Simulation summary

Crystal  Symmetry  Method  Bulk modulus [GPa]
Ca1 Cu2 La2 O6  I4/mmm  r2SCAN+U  145